{"compound": "amorphous In-Ga mixed oxide with a molar In-to-Ga ratio of 1:2", "system": "Ga atom (bonded to 6 O at 1.95 to 2.05 Å), defect-free, quenched sample 4", "method": "DFT-r2SCAN", "remark": "such values missed their lab check; a learned potential made the glass", "NQCC C_Q for Ga-71 [MHz]": 10.0, "quadrupolar asymmetry parameter ηQ": 0.35}
{"compound": "glassy Ga₂O₃", "system": "O atom (bonded to 3 Ga; 3.39 Å from the defect) at an O vacancy holding one H (charge -1; as H on metal; the missing O was bonded to 3 Ga; nearest metals Ga at 1.4 Å, Ga at 1.7 Å, Ga at 2.1 Å, Ga at 3.1 Å and Ga at 3.5 Å)", "method": "DFT-r2SCAN", "remark": "such values missed their lab check; a learned potential made the glass; metals trap two of the electrons", "¹⁷O C_Q [MHz]": 3.86, "quadrupolar asymmetry parameter ηQ": 0.57}